ErCr6Si6 in Cmcm, No. 63; DFT-PBE (remark: 4f levels left out); calculated Eg sampled on the k-grid (possibly larger than the full-zone gap, set to 0 when less than 0.1 eV) 0.00 eV
NiCu3 in Cmmm; DFT-PBEsol; DOS within ~0.2 eV of EF 0.512 states/eV per atom; mean Fermi velocity ⟨vF⟩ 5.449 10⁵ m/s
TiAlAs2 in P-4m2, No. 115; TPSS; magnetic moment per atom 0.2 Bohr magnetons per atom
Ga3N2As in P3m1, No. 156; PBE+SOC (remark: doubtful: it includes the strain energy of another functional's geometry); formation energy per atom -0.2 eV atom⁻¹
Dy2Co3Sn2Si3 in Ibam, No. 72; DFT-PBE; formation energy per atom -0.5 eV atom⁻¹
SnCdZn4O6 in R3, No. 146; DFT (LDA); mh* (harmonic average over directions) 0.645 mₑ
ScInGa2N4 in Pm; DFT-PBE; cell volume per atom 13 A^3/atom
TiFePd in Imma, No. 74; PET-OMat-S (machine-learned potential); cell volume per atom 15 A^3/atom
CaLa4ZnSe8 in I-4, No. 82; DFT-PBE; calculated band gap Eg 1.0 eV
Cu3Au-type TiZn3; DFT-PBEsol; single-crystal elastic constant C44 86.48 GPa; νH 0.309; polycrystalline P-wave velocity 5.094 km s⁻¹; polycrystalline transverse sound velocity 2.678 km s⁻¹; Debye temperature ΘD from the average sound velocity 367.2 K
ScAg3C in Pm-3m, No. 221; PET-OMat-S (machine-learned potential); lowest ω_opt(Γ) (< 0 if imaginary) 46.21 cm^-1
FeNi2Ge in P4/mmm, No. 123, +2% biaxial strain in the (001) plane, other dimensions held; DFT-r2SCAN (remark: not the ground state); DOS within ~0.2 eV of EF 0.658 states/eV per atom; mean Fermi velocity ⟨vF⟩ 3.879 10⁵ m/s; DOS spin polarization near EF -30.63 %; largest single-site spin moment (m_max) 2.897 Bohr magnetons